Crystal  Space group  Functional  Remark  Result
MoS<sub>2</sub>/W<sub>0.75</sub>Mo<sub>0.25</sub>S<sub>2</sub> heterobilayer  -  r²SCAN+rVV10 with HSE06 band edges  this method failed a lab check: barrier for holes  E<sub>v</sub>(W0.75Mo0.25S2) - E<sub>v</sub>(MoS2) 0.284 eV
CaPdCu<sub>4</sub>  P-6m2, #187  r²SCAN  -  atomic volume 15.3 Å³ per atom